First-principles data

Formula & Space group & System & Method & Remark & γ_surf [J/m²] \\
\hline
ordered Mg0.5Zn0.5Se (10-10) surface & #186 & 7.2 Å film & LDA & doubtful: it includes the strain energy of another functional's geometry & 0.62 \\
ordered Sn0.5Si0.5O2 (010) surface & #18 & 7.4 Å film & GGA-PBEsol & - & 1.15 \\